Simulation summary

Al3Ir4Mg (space group P4/mmm, tetragonal) was studied in r2SCAN meta-GGA, where its r2SCAN plasma frequency equals 5.96 eV, its r2SCAN square-wire resistivity ρ (w = 8 nm, T = 300 K) equals 13.2 μΩ cm, its phonon-limited electrical resistivity at 77 K from the Ziman formula equals 0.22 μΩ cm, its temperature coefficient of resistivity (TCR) due to electron-phonon scattering at 300 K, calculated with r2SCAN equals 0.39 % per K, its r2SCAN Drude scattering time τ at 300 K equals 84.7 fs and its r2SCAN electrical resistivity anisotropy ratio (max/min) equals 1.06.
CeRuPN (space group P4/nmm) was studied in r2SCAN meta-GGA, where its r2SCAN plasma frequency equals 2.47 eV, its r2SCAN square-wire resistivity ρ (w = 8 nm, T = 300 K) equals 44.1 μΩ cm, its phonon contribution to the resistivity at 77 K (Ziman formula, r2SCAN meta-GGA) equals 4.75 μΩ cm, its temperature coefficient of resistivity (TCR) due to electron-phonon scattering at 300 K, calculated with r2SCAN equals 0.39 % per K, its r2SCAN Drude scattering time τ at 300 K equals 22.3 fs and its ρ_max/ρ_min over crystal directions equals 11.98.
ZrSb (space group P213) was studied in r2SCAN meta-GGA, where its r2SCAN plasma frequency equals 3.83 eV, its r2SCAN square-wire resistivity ρ (w = 8 nm, T = 300 K) equals 44.5 μΩ cm, its phonon contribution to the resistivity at 77 K (Ziman formula, r2SCAN meta-GGA) equals 3.62 μΩ cm, its temperature coefficient of resistivity (TCR) due to electron-phonon scattering at 300 K, calculated with r2SCAN equals 0.36 % per K, its electron mean free time in the Drude model at 300 K equals 14.3 fs and its r2SCAN electrical resistivity anisotropy ratio (max/min) equals 1.
ThPtGa (space group P-62m) was studied in r2SCAN meta-GGA, where its r2SCAN plasma frequency equals 2.86 eV, its r2SCAN square-wire resistivity ρ (w = 8 nm, T = 300 K) equals 50.2 μΩ cm, its phonon contribution to the resistivity at 77 K (Ziman formula, r2SCAN meta-GGA) equals 9.15 μΩ cm, its temperature coefficient of resistivity (TCR) due to electron-phonon scattering at 300 K, calculated with r2SCAN equals 0.34 % per K, its electron mean free time in the Drude model at 300 K equals 13.7 fs and its r2SCAN electrical resistivity anisotropy ratio (max/min) equals 1.68.
Within r2SCAN meta-GGA, KCu4S3 (space group P4/mmm) is found to have a r2SCAN plasma frequency of 2.19 eV, a r2SCAN square-wire resistivity ρ (w = 8 nm, T = 300 K) of 83.9 μΩ cm, a phonon contribution to the resistivity at 77 K (Ziman formula, r2SCAN meta-GGA) of 15.61 μΩ cm, a temperature coefficient of the phonon-limited resistivity at 300 K of 0.35 % per K, a r2SCAN Drude scattering time τ at 300 K of 12.3 fs and a r2SCAN electrical resistivity anisotropy ratio (max/min) of 5.55.
Within r2SCAN meta-GGA, Ba2AuH4 (space group I4/mmm) is found to have a r2SCAN plasma frequency of 2.56 eV, a r2SCAN square-wire resistivity ρ (w = 8 nm, T = 300 K) of 41.0 μΩ cm, a phonon contribution to the resistivity at 77 K (Ziman formula, r2SCAN meta-GGA) of 4.84 μΩ cm, a temperature coefficient of resistivity (TCR) due to electron-phonon scattering at 300 K, calculated with r2SCAN of 0.449 % per K, a r2SCAN Drude scattering time τ at 300 K of 27.8 fs and a r2SCAN electrical resistivity anisotropy ratio (max/min) of 3.84.
Within r2SCAN meta-GGA, CaCu2LiSb2 (space group P-3m1, trigonal) is found to have a r2SCAN plasma frequency of 3.71 eV, a r2SCAN square-wire resistivity ρ (w = 8 nm, T = 300 K) of 43.7 μΩ cm, a phonon contribution to the resistivity at 77 K (Ziman formula, r2SCAN meta-GGA) of 5.46 μΩ cm, a temperature coefficient of the phonon-limited resistivity at 300 K of 0.35 % per K, a r2SCAN Drude scattering time τ at 300 K of 12.7 fs and a r2SCAN electrical resistivity anisotropy ratio (max/min) of 1.8.
Li3Pd2Pt (space group P-62m, hexagonal) was studied in r2SCAN meta-GGA, where its r2SCAN plasma frequency equals 6.61 eV, its r2SCAN square-wire resistivity ρ (w = 8 nm, T = 300 K) equals 8.1 μΩ cm, its phonon contribution to the resistivity at 77 K (Ziman formula, r2SCAN meta-GGA) equals 0.66 μΩ cm, its temperature coefficient of resistivity (TCR) due to electron-phonon scattering at 300 K, calculated with r2SCAN equals 0.366 % per K, its r2SCAN Drude scattering time τ at 300 K equals 27.5 fs and its ρ_max/ρ_min over crystal directions equals 3.73.
Within r2SCAN meta-GGA, 1T-CoTe2 is found to have a r2SCAN plasma frequency of 4.43 eV, a r2SCAN square-wire resistivity ρ (w = 8 nm, T = 300 K) of 36.5 μΩ cm, a phonon contribution to the resistivity at 77 K (Ziman formula, r2SCAN meta-GGA) of 4.87 μΩ cm, a temperature coefficient of resistivity (TCR) due to electron-phonon scattering at 300 K, calculated with r2SCAN of 0.35 % per K, a r2SCAN Drude scattering time τ at 300 K of 9.4 fs and a ρ_max/ρ_min over crystal directions of 2.42.
Within r2SCAN meta-GGA, Al2BaSi2 (space group I4/mmm, tetragonal) is found to have a r2SCAN plasma frequency of 2.93 eV, a r2SCAN square-wire resistivity ρ (w = 8 nm, T = 300 K) of 69.1 μΩ cm, a phonon contribution to the resistivity at 77 K (Ziman formula, r2SCAN meta-GGA) of 5.08 μΩ cm, a temperature coefficient of the phonon-limited resistivity at 300 K of 0.38 % per K, a r2SCAN Drude scattering time τ at 300 K of 16.6 fs and a r2SCAN electrical resistivity anisotropy ratio (max/min) of 1.25.
Within r2SCAN meta-GGA, Al4CaW2 (space group I4/mmm, tetragonal) is found to have a r2SCAN plasma frequency of 4.14 eV, a r2SCAN square-wire resistivity ρ (w = 8 nm, T = 300 K) of 31.9 μΩ cm, a phonon contribution to the resistivity at 77 K (Ziman formula, r2SCAN meta-GGA) of 2.39 μΩ cm, a temperature coefficient of the phonon-limited resistivity at 300 K of 0.39 % per K, a r2SCAN Drude scattering time τ at 300 K of 14.8 fs and a r2SCAN electrical resistivity anisotropy ratio (max/min) of 1.6.
AsSSb2Th2 (space group Pmma, orthorhombic) was studied in r2SCAN meta-GGA, where its r2SCAN plasma frequency equals 4.67 eV, its r2SCAN square-wire resistivity ρ (w = 8 nm, T = 300 K) equals 14.2 μΩ cm, its phonon contribution to the resistivity at 77 K (Ziman formula, r2SCAN meta-GGA) equals 2.59 μΩ cm, its temperature coefficient of resistivity (TCR) due to electron-phonon scattering at 300 K, calculated with r2SCAN equals 0.35 % per K, its r2SCAN Drude scattering time τ at 300 K equals 15.2 fs and its ρ_max/ρ_min over crystal directions equals 26.86.
Within r2SCAN meta-GGA, half-Heusler BiCuMg is found to have a r2SCAN plasma frequency of 3.29 eV, a r2SCAN square-wire resistivity ρ (w = 8 nm, T = 300 K) of 47.2 μΩ cm, a phonon contribution to the resistivity at 77 K (Ziman formula, r2SCAN meta-GGA) of 3.43 μΩ cm, a temperature coefficient of resistivity (TCR) due to electron-phonon scattering at 300 K, calculated with r2SCAN of 0.35 % per K, a r2SCAN Drude scattering time τ at 300 K of 25.5 fs and a r2SCAN electrical resistivity anisotropy ratio (max/min) of 1.
Within r2SCAN meta-GGA, IrLi3Pd2 (space group P-6m2, hexagonal) is found to have a r2SCAN plasma frequency of 6.36 eV, a phonon contribution to the resistivity at 77 K (Ziman formula, r2SCAN meta-GGA) of 1.06 μΩ cm, a r2SCAN Drude scattering time τ at 300 K of 20.8 fs, a ρ_max/ρ_min over crystal directions of 35.94 and a smallest principal value of the phonon-limited resistivity tensor at 300 K of 3.94 μΩ cm.
Within r2SCAN meta-GGA, CaGaN (space group P4/nmm) is found to have a r2SCAN plasma frequency of 4.22 eV, a r2SCAN square-wire resistivity ρ (w = 8 nm, T = 300 K) of 21.4 μΩ cm, a phonon contribution to the resistivity at 77 K (Ziman formula, r2SCAN meta-GGA) of 2.32 μΩ cm, a temperature coefficient of resistivity (TCR) due to electron-phonon scattering at 300 K, calculated with r2SCAN of 0.38 % per K, an electron mean free time in the Drude model at 300 K of 19.4 fs and a r2SCAN electrical resistivity anisotropy ratio (max/min) of 8.97.
NiAs-type CoSb (space group P63/mmc, hexagonal) was studied in r2SCAN meta-GGA, where its r2SCAN plasma frequency equals 5.56 eV, its r2SCAN square-wire resistivity ρ (w = 8 nm, T = 300 K) equals 17.9 μΩ cm, its phonon contribution to the resistivity at 77 K (Ziman formula, r2SCAN meta-GGA) equals 1.61 μΩ cm, its temperature coefficient of resistivity (TCR) due to electron-phonon scattering at 300 K, calculated with r2SCAN equals 0.36 % per K, its r2SCAN Drude scattering time τ at 300 K equals 15.6 fs and its ρ_max/ρ_min over crystal directions equals 1.90.
Within r2SCAN meta-GGA, Pd2ZnAl (space group P4/mmm) is found to have a r2SCAN plasma frequency of 7.81 eV, a r2SCAN square-wire resistivity ρ (w = 8 nm, T = 300 K) of 19.2 μΩ cm, a phonon contribution to the resistivity at 77 K (Ziman formula, r2SCAN meta-GGA) of 1.82 μΩ cm, a temperature coefficient of resistivity (TCR) due to electron-phonon scattering at 300 K, calculated with r2SCAN of 0.35 % per K, a r2SCAN Drude scattering time τ at 300 K of 8.7 fs and a ρ_max/ρ_min over crystal directions of 1.05.
Within r2SCAN meta-GGA, Ca3HgN (space group Pm-3m) is found to have a r2SCAN plasma frequency of 3.68 eV, a r2SCAN square-wire resistivity ρ (w = 8 nm, T = 300 K) of 32.0 μΩ cm, a phonon-limited electrical resistivity at 77 K from the Ziman formula of 5.00 μΩ cm, a temperature coefficient of resistivity (TCR) due to electron-phonon scattering at 300 K, calculated with r2SCAN of 0.359 % per K, a r2SCAN Drude scattering time τ at 300 K of 13.7 fs and a r2SCAN electrical resistivity anisotropy ratio (max/min) of 1.
Within r2SCAN meta-GGA, Re3Os (space group P63/mmc) is found to have a r2SCAN plasma frequency of 6.90 eV, a r2SCAN square-wire resistivity ρ (w = 8 nm, T = 300 K) of 16.1 μΩ cm, a phonon contribution to the resistivity at 77 K (Ziman formula, r2SCAN meta-GGA) of 2.36 μΩ cm, a temperature coefficient of resistivity (TCR) due to electron-phonon scattering at 300 K, calculated with r2SCAN of 0.36 % per K, a r2SCAN Drude scattering time τ at 300 K of 6.7 fs and a ρ_max/ρ_min over crystal directions of 1.59.
Within r2SCAN meta-GGA, BiMg7 (space group P-6m2, hexagonal) is found to have a r2SCAN plasma frequency of 5.20 eV, a r2SCAN square-wire resistivity ρ (w = 8 nm, T = 300 K) of 26.3 μΩ cm, a phonon contribution to the resistivity at 77 K (Ziman formula, r2SCAN meta-GGA) of 4.19 μΩ cm, a temperature coefficient of resistivity (TCR) due to electron-phonon scattering at 300 K, calculated with r2SCAN of 0.35 % per K, a r2SCAN Drude scattering time τ at 300 K of 8.7 fs and a ρ_max/ρ_min over crystal directions of 1.39.
Within r2SCAN meta-GGA, CaGeHNi (space group P4/nmm, tetragonal) is found to have a r2SCAN plasma frequency of 4.34 eV, a r2SCAN square-wire resistivity ρ (w = 8 nm, T = 300 K) of 27.6 μΩ cm, a phonon contribution to the resistivity at 77 K (Ziman formula, r2SCAN meta-GGA) of 4.94 μΩ cm, a temperature coefficient of the phonon-limited resistivity at 300 K of 0.36 % per K, a r2SCAN Drude scattering time τ at 300 K of 9.8 fs and a r2SCAN electrical resistivity anisotropy ratio (max/min) of 9.41.
AlInZnZr (space group P4/mmm, tetragonal) was studied in r2SCAN meta-GGA, where its r2SCAN plasma frequency equals 4.99 eV, its r2SCAN square-wire resistivity ρ (w = 8 nm, T = 300 K) equals 31.0 μΩ cm, its phonon contribution to the resistivity at 77 K (Ziman formula, r2SCAN meta-GGA) equals 1.15 μΩ cm, its temperature coefficient of resistivity (TCR) due to electron-phonon scattering at 300 K, calculated with r2SCAN equals 0.37 % per K, its r2SCAN Drude scattering time τ at 300 K equals 23.6 fs and its r2SCAN electrical resistivity anisotropy ratio (max/min) equals 1.12.
BaPtZn2 (space group Cmcm) was studied in r2SCAN meta-GGA, where its r2SCAN plasma frequency equals 4.18 eV, its r2SCAN square-wire resistivity ρ (w = 8 nm, T = 300 K) equals 34.1 μΩ cm, its phonon contribution to the resistivity at 77 K (Ziman formula, r2SCAN meta-GGA) equals 6.72 μΩ cm, its temperature coefficient of resistivity (TCR) due to electron-phonon scattering at 300 K, calculated with r2SCAN equals 0.344 % per K, its r2SCAN Drude scattering time τ at 300 K equals 8.8 fs and its ρ_max/ρ_min over crystal directions equals 2.89.